Calculated properties

Crystal; Space group; Theory; Result
half-Heusler LiMgBi; -; r²SCAN+rVV10; "shear modulus 10 GPa; Young's modulus (Y) 26 GPa"
Ir2PdGe; I4/mcm; DFT-r2SCAN; ΔH_f -0.2 eV per atom